First-principles data

Compound; Symmetry; System; Method; Result
trigonal As2 Sc3 Se1; P-3m1, no. 164; lattice fixed to that of Sc3As2S; r2SCAN meta-GGA; bulk modulus 106 GPa
trigonal S3 Sc1 Si1; P-31m, no. 162; -; HSE06+D3; "density 2.573 g/cm³; mean distance to the nearest neighbour 2.231 Å; lattice constant a 6.181 Å; lattice constant c 6.600 Å; mean distance from the S site to its first shell of neighbours 2.134 Å"
trigonal Al2 O6 W1; P-31m, no. 162; -; DFT (PBEsol); elastic Debye temperature 800.6 K
Ti5Rh4Pt; P4/mmm; -; r2SCAN meta-GGA; "density 9.445 g/cm³; mean distance to the nearest neighbour 2.679 Å; lattice constant a 2.927 Å; lattice constant c 17.36 Å; mean distance from the Rh site to its first shell of neighbours 2.757 Å"